According to scalar-relativistic Hartree-Fock, the isolated neutral In–Ba diatomic system (lowest state found, head-on (180° c.m. scattering), c.m. energies) (remark: not checked against measurements) has a minimum internuclear distance at a collision energy of 1000 eV of 0.743 Å and a minimum internuclear distance at a collision energy of 3000 eV of 0.533 Å.
According to scalar-relativistic LDA, an isolated pair of neutral Mg and Re atoms (lowest electronic state found, head-on collision, by centre-of-mass energy) (remark: not checked against measurements; lacks spin-orbit coupling, which matters here) has a minimum internuclear distance at a collision energy of 1 eV of 2.069 Å, a minimum internuclear distance at a collision energy of 3 eV of 1.852 Å, a minimum internuclear distance at a collision energy of 10 eV of 1.568 Å, a minimum internuclear distance at a collision energy of 30 eV of 1.293 Å and a minimum internuclear distance at a collision energy of 100 eV of 1.013 Å.